Computed values

Q: What does DFT-PBEsol give for orthorhombic Cd₂BeS₂Se (#44)?
A: The polycrystalline transverse sound velocity is 2.274 km s⁻¹ and the Debye characteristic temperature from elastic data is 272.1 K.

Task: estimate the DFT-PBEsol result for HfZr2N (Immm).
Answer: polycrystalline transverse sound velocity 2.511 km s⁻¹ and Debye characteristic temperature from elastic data 322.4 K

Task: estimate the DFT-PBEsol result for orthorhombic ScY₂Ga₂N₅ (#44).
Answer: polycrystalline transverse sound velocity 2.680 km s⁻¹ and Debye characteristic temperature from elastic data 370.5 K

Q: What does PET-MAD-S 1.6+D3(BJ) (machine-learned potential) give for orthorhombic NaLi₂AgI₄ (#40)?
A: The polycrystalline transverse sound velocity is 0.818 km s⁻¹ and the Debye characteristic temperature from elastic data is 84.88 K.

Task: estimate the DFT-r2SCAN result for hexagonal Ba₂AgNiSb₂ (#187).
Answer: polycrystalline transverse sound velocity 1.964 km s⁻¹ and Debye characteristic temperature from elastic data 209.4 K

Q: What does SevenNet-l3i5 (machine-learned potential) give for Nb2SeS (Cm)?
A: The polycrystalline transverse sound velocity is 2.428 km s⁻¹ and the Debye characteristic temperature from elastic data is 314.6 K.

Task: estimate the PET-OMat-S (machine-learned potential) result for hexagonal Zr₆IrBiSb (#190).
Answer: polycrystalline transverse sound velocity 2.320 km s⁻¹ and Debye characteristic temperature from elastic data 273.9 K

Q: What does DFT-PBEsol give for GaAl4As2Sb3 (I-4m2)?
A: The polycrystalline transverse sound velocity is 2.725 km s⁻¹ and the Debye characteristic temperature from elastic data is 302.4 K.

Q: What does MACE-MPA-0 (machine-learned potential) give for orthorhombic ZrNbZn₆ (#65) (Cmmm ordered phase)?
A: The polycrystalline transverse sound velocity is 3.196 km s⁻¹ and the Debye characteristic temperature from elastic data is 420.0 K.

Task: estimate the DFT-PBEsol result for MnCoGe (P-62m).
Answer: polycrystalline transverse sound velocity 2.755 km s⁻¹ and Debye characteristic temperature from elastic data 397.1 K

Task: estimate the DFT-r2SCAN result for Ba3SiS (Imma).
Answer: polycrystalline transverse sound velocity 1.654 km s⁻¹ and Debye characteristic temperature from elastic data 160.8 K

Task: estimate the SevenNet-0 (machine-learned potential) result for YSO (P1).
Answer: polycrystalline transverse sound velocity 2.629 km s⁻¹ and Debye characteristic temperature from elastic data 334.1 K

Task: estimate the PET-MAD-S 1.6 (machine-learned potential) result for trigonal CsLaPbF₆ (#159) (P3 ordering, 100% unlike pairs).
Answer: polycrystalline transverse sound velocity 1.673 km s⁻¹ and Debye characteristic temperature from elastic data 215.9 K

Task: estimate the DFT-PBEsol result for TiInF6 (R-3).
Answer: polycrystalline transverse sound velocity 2.356 km s⁻¹ and Debye characteristic temperature from elastic data 314.8 K

Q: What does PET-MAD-S 1.6 (machine-learned potential) give for triclinic Rb₂BaZn₂S₄ (#2) (P1̄ ordering, 50% unlike pairs)?
A: The polycrystalline transverse sound velocity is 1.932 km s⁻¹ and the Debye characteristic temperature from elastic data is 210.3 K.

Task: estimate the DFT-PBEsol result for AlO (Imm2) (on the lattice of GaO).
Answer: polycrystalline transverse sound velocity 4.355 km s⁻¹ and Debye characteristic temperature from elastic data 581.8 K